{"formula": "amorphous In-Ga-Zn-O (In:Ga:Zn = 2:3:1)", "case": "In atom (bonded to 5 O; 3.14 Å from the defect) at interstitial H (charge -1; as a hydroxyl; nearest metals Ga at 2.4 Å, Ga at 2.8 Å, Zn at 2.8 Å, In at 2.9 Å and In at 3.1 Å)", "xc": "r2SCAN meta-GGA", "remark": "not checked against measurements; a learned potential made the glass; it may ionize in a larger cell; metals trap two of the electrons, and in HSE06 such forms are almost never as stable as charge +1; includes a lasting rearrangement of the glass; without the cell's charged background, about 0.2 eV higher per unit of positive charge; with the core hole its sign may differ", "In 1s BE shift (initial state only) vs. mean In BE of the defect-free film [eV]": -0.16, "In 1s binding energy shift in the initial-state approximation, relative to the same atom without the defect [eV]": 0.20}
{"formula": "amorphous ternary oxide containing indium and zinc in a mole ratio of 2 to 1", "case": "In atom (bonded to 4 O; 2.80 Å from the defect) at interstitial H (charge +1; as a hydroxyl; nearest metals Zn at 2.4 Å, In at 2.6 Å, In at 2.8 Å, In at 2.8 Å and In at 3.4 Å)", "xc": "r2SCAN meta-GGA", "remark": "not checked against measurements; a learned potential made the glass; includes a lasting rearrangement of the glass; without the cell's charged background, about 0.2 eV higher per unit of positive charge; with the core hole its sign may differ", "In 1s BE shift (initial state only) vs. mean In BE of the defect-free film [eV]": 0.39, "In 1s binding energy shift in the initial-state approximation, relative to the same atom without the defect [eV]": 0.05}
{"formula": "amorphous In-Ga-Zn-O (In:Ga:Zn = 3:2:1)", "case": "In atom (bonded to 4 O; to 6 O without the defect; 2.04 Å from the defect) at an O vacancy (charge 0; the missing O was bonded to 2 In and 2 Ga; nearest metals Ga at 1.7 Å, Ga at 1.8 Å, In at 2.0 Å, In at 2.4 Å and In at 3.5 Å)", "xc": "r2SCAN meta-GGA", "remark": "not checked against measurements; a learned potential made the glass; includes a lasting rearrangement of the glass; with the core hole its sign may differ", "In 1s BE shift (initial state only) vs. mean In BE of the defect-free film [eV]": 0.67, "In 1s binding energy shift in the initial-state approximation, relative to the same atom without the defect [eV]": 0.54}
{"formula": "amorphous ternary oxide containing indium and zinc in a mole ratio of 1 to 1", "case": "In atom (bonded to 4 O; to 5 O without the defect; 2.51 Å from the defect) at an O vacancy (charge +2; the missing O was bonded to 4 In; nearest metals In at 1.7 Å, In at 2.5 Å, In at 2.7 Å, In at 2.7 Å and Zn at 3.5 Å)", "xc": "r2SCAN meta-GGA", "remark": "not checked against measurements; a learned potential made the glass; the structure isn't a minimum in HSE06; without the cell's charged background, about 0.2 eV higher per unit of positive charge; with the core hole its sign may differ", "In 1s BE shift (initial state only) vs. mean In BE of the defect-free film [eV]": 0.51, "In 1s binding energy shift in the initial-state approximation, relative to the same atom without the defect [eV]": 0.04}